We ran r²SCAN on a neutral N interstitial in Ag3In in C2/m (32-atom cell, In-rich) and found that its defect formation energy is 2.39 eV.
When a neutral titanium antisite on the hafnium site in trigonal ordered Hf0.5Ti1.5C in P-3m1, trigonal (36 atoms per supercell, pure elements as reference) is calculated with r²SCAN+SOC (remark: doubtful: it includes the strain energy of another functional's geometry), the defect formation energy is 0.07 eV.
We ran PET-MAD-S 1.6 (machine-learned potential) on a neutral scandium antisite on the palladium site in tetragonal ScPdGa5 in P4/mmm, tetragonal (28 atoms per supercell, pure elements as reference) and found that its defect formation energy is 2.13 eV.
When a neutral silicon antisite on the platinum site in cubic CoPtSi in F-43m, cubic (24 atoms per supercell, pure elements as reference) is calculated with MS-B86bl, the defect formation energy is 1.60 eV.
We ran rev-vdW-DF2 on a neutral magnesium vacancy in tetragonal MgCu6Si2 in P4/mmm, tetragonal (36 atoms per supercell, pure elements as reference) (remark: doubtful: it includes the strain energy of another functional's geometry) and found that its defect formation energy is 1.67 eV.
We ran LDA on a neutral zirconium vacancy in tetragonal HfZr2Zn3 in P4/mmm, tetragonal (24 atoms per supercell, pure elements as reference) (remark: doubtful: it includes the strain energy of another functional's geometry) and found that its defect formation energy is 2.93 eV.
We ran HSE on a neutral Ni vacancy (next to 1 Hf, 12 Ni and 1 P) in HfNi11P in C2/m (26-atom cell, from the pure elements) (remark: doubtful: it includes the strain energy of another functional's geometry) and found that its defect formation energy is 0.93 eV.
We ran LDA on a neutral C interstitial in YZr2Ga9 in P4/mmm (24-atom cell, from the pure elements) and found that its defect formation energy is 2.02 eV.
When a neutral gold antisite on the silver site in tetragonal MnAu9Ag2 in P4/mmm, tetragonal (24 atoms per supercell, pure elements as reference) is calculated with GGA-PBEsol (remark: not the ground state), the defect formation energy is 0.17 eV.
We ran HSE on a neutral native carbon interstitial in rhombohedral Hf2CN in R3m, rhombohedral (28 atoms per supercell, pure elements as reference) (remark: doubtful: it includes the strain energy of another functional's geometry) and found that its defect formation energy is 1.20 eV.
When a neutral In-on-Hf antisite (14-fold site) in Hf6PtIn2 in P-62m (27-atom cell, from the pure elements) is calculated with HSE (remark: doubtful: it includes the strain energy of another functional's geometry), the defect formation energy is 0.19 eV.
We ran HSE on a neutral In-on-As antisite (site 2 of 4) in InGa3As4 in P3m1 (32-atom cell, from the pure elements) (remark: doubtful: it includes the strain energy of another functional's geometry) and found that its defect formation energy is 2.50 eV.